Simulation summary

Calculations on Al(OH)2At·2H2O (C2/c, monoclinic) with r2SCAN+rVV10 yield a conduction-band effective mass of 0.35 m_e. With DFT (r2SCAN), we obtain for Al1 Au2 Cu1 (Cm, monoclinic) an electron occupation of the 5d subshell per gold atom of 9.7, an occupied Au 5d band center relative to the Fermi level of -5.31 eV, an electron occupation of the 3d subshell per copper atom of 9.8, an occupied Cu 3d band center relative to the Fermi level of -2.88 eV, an electron occupation of the 3p subshell per aluminum atom of 2.6 and an occupied Al 3p band center relative to the Fermi level of -4.55 eV.